Simulation summary

At the DFT (LDA) level, monoclinic Pd2Ni2GeSi3 in Pm, monoclinic (remark: doubtful: it includes the strain energy of another functional's geometry) shows an energy of mixing from Ni4GeSi3 and Pd4GeSi3 in the Pm structure of 45.09 meV/atom.

At the DFT-r2SCAN level, monoclinic PdNi3GeSi3 in Pm, monoclinic (remark: doubtful: it includes the strain energy of another functional's geometry) shows an energy of mixing from Ni4GeSi3 and Pd4GeSi3 in the Pm structure of 21.98 meV/atom.